Simulation summary

When Hf4ZrTi3O4 in No. 8 ((010) biaxial strain, ε = +1.6%) is calculated with r2SCAN+rVV10, the N(E) within ~0.4 eV of EF is 0.323 states/eV per atom. When Ta3MoSe8 in No. 44 (+1% strain along [100], no Poisson relaxation) is calculated with r2SCAN+D3(BJ), the N(E) within ~0.4 eV of EF is 0.560 states/eV per atom, the E_strained − E_unstrained is 1.054 meV atom⁻¹ and the uniaxial stress (+ tensile, − compressive) is 1.652 GPa. When Mg4BC in No. 164 (P-3m1 configuration, 100% heteroatomic pairs) is calculated with TM, the N(E) within ~0.4 eV of EF is 0.287 states/eV per atom and the total energy with respect to the P3m1-ordered phase is 0.008 meV atom⁻¹. When Fe2Pt2Ni7 in No. 12 is calculated with r2SCAN, the N(E) within ~0.4 eV of EF is 0.897 states/eV per atom, the spin polarization ratio near the Fermi energy is -65.00 % and the maximum local spin moment is 3.027 μ_B.